First-principles data

compound; space group; theory; E_surf [J m-2]
(311)-oriented Tc2NbTi surface; Fm-3m; DFT (r2SCAN); 3.12